Computed values

## α-cristobalite SiO2(101) with a single-silanol density of 4.9 nm⁻², band of the bend of OH bonded to Hf and Si (mixed with the Si-O stretch of O bonded to Hf and Si; 2 modes per cell) at the reacting site after the step O-HfI3* + NH3 → O-HfI2(NH2)* + HI (earlier: HfI4 binds at O-H and loses I as HI), lateral cell size 1.6 nm²
r2SCAN+rVV10 results
remark: the product may have lower forms
share of the named motion in the band: 43 %

## a-Si3N4 surface model with NH2 and NH terminations (areal densities of 4.3 and 4.3 nm⁻², respectively), band of the symmetric Si-C stretch of CH3 bonded to Si (one mode per cell) at the reacting site after the step N-H* + SiMe3(NMe2) → N-SiMe3* + HNMe2, lateral cell size 1.2 nm²
r2SCAN+rVV10 results
remark: one small patch, and a learned potential made the glass; the product may have lower forms; less sure, as it couples to atoms that were held
share of the named motion in the band: 67 %